Computed values

[r²SCAN+rVV10] ZrSnN2 (R3m): bulk modulus = 59 GPa
[r2SCAN meta-GGA] InTiWN2 (#129): volume = 13.9 Å³ per atom
[r2SCAN meta-GGA] Rb2SrBeH6 (#36): density = 2.48 g/cm³, energy above competing phases = 92 meV/atom, cohesive energy = 2.47 eV/atom
[r2SCAN meta-GGA] Ba2OsC2 (Fmmm): magnetic moment = 0.10 μB per atom
[r²SCAN+rVV10] VP (#187): formation energy = -0.88 eV per atom; vs expt.: VP (P63/mmc): formation enthalpy = -255.2 kJ/mol (298 K, relative to red phosphorus)
[r2SCAN meta-GGA] Co3ZnGa3 (#107): density = 8.86 g/cm³, energy above competing phases = 63 meV/atom, cohesive energy = 3.56 eV/atom, states at Fermi level = 0.31 per eV per atom
[r²SCAN+U] MnFeScRhO6 (#156): volume = 10.9 Å³ per atom
[r2SCAN meta-GGA] NiMn2S4 (#227): largest atomic moment = 3.57 μB, magnetisation = 0.59 T, size of the spin polarisation at Fermi level = 100 %, lead of parallel spins over the best other order = 67 meV per magnetic atom
[r²SCAN+rVV10] Y2NbS5 (#62), no spin: volume = 19.5 Å³ per atom
[r²SCAN+rVV10] LaNbF7 (#47): density = 3.94 g/cm³, energy above competing phases = 122 meV/atom, cohesive energy = 5.63 eV/atom, states at Fermi level = 0.13 per eV per atom
[r2SCAN meta-GGA] BaRh2SiS6 (#14): volume = 22.2 Å³ per atom
[r²SCAN+U] Mn(SO4)F (#15): density = 2.52 g/cm³
[r²SCAN+U] MgCoPdO3 (#8) (remark: the magnetic order is undecided): magnetic moment = 0.50 μB per atom
[r2SCAN meta-GGA] GdFe5Al4 (#47): bulk modulus = 106 GPa
[r2SCAN meta-GGA] Fe5Co4Sn (#166): magnetic moment = 2.01 μB per atom
[r2SCAN meta-GGA] BaTa5Ni3 (#57): formation energy = -0.16 eV per atom
[r2SCAN meta-GGA] Ta3O4N (P-1): volume = 11.8 Å³ per atom
[r²SCAN+DMFT at 600 K with no U on the anions] CuB2O4 (#82), double counting: following, bands: r2scan, kelvin: 600: magnetic ions' share of the states at the poorer edge of the gap by DMFT, taken as 0 if there is no gap or a wide band sets it = 41 %
[r2SCAN meta-GGA] LiCa6Ni3O12 (#148): volume = 11.1 Å³ per atom
[r²SCAN+rVV10] CoSiTe4 (P1), no spin: formation energy = -0.11 eV per atom
[r²SCAN+rVV10] BiGaO3 (#36): formation energy = -1.73 eV per atom
[HSE06 hybrid DFT] V3(PO4)2 (#64) (remark: the magnetic order is undecided): largest atomic moment = 2.19 μB, magnetisation = 0.00 T, lead of parallel spins over the best other order = -216 meV per magnetic atom
[r²SCAN+rVV10] BaMgAsF (#129): magnetic moment = 0.00 μB per atom
[r2SCAN meta-GGA] Ca3Sb (#129): density = 2.89 g/cm³, energy above competing phases = 9 meV/atom, cohesive energy = 2.99 eV/atom, states at Fermi level = 0.23 per eV per atom